According to r2SCAN-D4//ωB97X-D3(BJ), the gas-phase protolysis InCl3 + CH3OH → In(CH3O)Cl2 + HCl has a H(products) − H(reactants) at 298 K of 77.5 kJ mol⁻¹.
At the HSE06 on r2SCAN geometries level, the γ-line for a rigid shift of 1/3[-12-10] on the (10-10) plane of InN (P6_3mc, hexagonal) (between atomic planes 2.03 Å apart, under 2% tensile biaxial strain in the plane) (remark: not checked against measurements; the cell has little or no gap) shows an unstable stacking fault energy γ_usf with relaxation only normal to the slip plane of 1786 mJ/m².